Computed values

## Ga and Y co-doped wurtzite AlN (8.33% and 8.33% of cation sites, respectively), zero stress, one Al40Ga4Y4N48 special quasirandom structure (SQS), single-domain
r²SCAN results
remark: not checked against measurements
33 component of the piezoelectric stress tensor e: 1.51 C/m2
31 component of the piezoelectric stress tensor e: -0.58 C/m2
15 component of the piezoelectric stress tensor e: -0.36 C/m2
e31,f: -1.08 C/m2

## beta-CSi, iridium on the silicon site, lowest-energy structure taken separately for each charge
DD-r2SCAN results
remark: not checked against measurements
charge-state transition level (+/0) referenced to the VBM: 2.03 eV
pressure coefficient of ε(+1/0) − EV: 4 meV/GPa
pressure coefficient of the depth of the (+1/0) charge transition level below the conduction band edge: -6 meV/GPa

## Rh, boron diffusing interstitially, path: the lowest for long-range travel
PBEsol results
remark: this method missed its lab check
diffusion barrier at -1.5% volume change under isotropic (hydrostatic) strain: 2.392 eV
diffusion barrier at +1.5% volume change under isotropic (hydrostatic) strain: 2.224 eV
migration energy at -2% biaxial strain in the (111) plane for the most favorable orientation: 2.226 eV
activation energy for migration in the most favorable orientation, uniaxially stressed along [100] to -1% strain: 2.322 eV
activation energy for migration in the most favorable orientation, uniaxially stressed along [100] to +1% strain: 2.278 eV

## OH-terminated amorphous SiO2 (4.1 OH nm⁻²), RuO4 adsorbed on a full inhibitor layer of benzotriazole (bound by benzotriazole + OH* → C6H4N3* + H2O; 2.1 per nm²), less one molecule per cell,, 1.45 nm² supercell
r2SCAN+rVV10 results
remark: one patch of a glass that a learned potential made; the reference layer relaxed to a lower form; the slab has a lower form
nearest-neighbour distance from the molecule's Ru to surface O: 3.17 Å
vertical position of the precursor's Ru atom relative to the topmost non-hydrogen atom of the unperturbed layer, positive above: -0.7 Å
adsorbate net charge from Bader analysis: -0.03 e